| crystal | symmetry | system | theory | remark | threshold Xe ion energy for any lasting displacement damage [eV] | electron beam energy threshold for any lasting displacement damage [keV] |
|---|---|---|---|---|---|---|
| AlAs | F$\bar{4}$3m, #216 | primary knock-on arsenic atom, 144-atom cell, T = 0 K, struck atom bound to 4 Al atoms, initial momentum tilted about 3° from [110] and 33° from the direction of a bonding partner, As atom 4.0 Å forward along the recoil axis at a lateral offset of 0.2 Å | r2SCAN molecular dynamics | not checked against measurements; from the kinematics of one head-on collision with a free atom | 33.6 | 649 |